First-principles data

At the r²SCAN+rVV10 level, a bilayer with HfS2 on top of TeO2 shows a binding energy of 14.5 meV/Å², a spacing of 3.05 Å and an interface dipole of 0.0468 eV.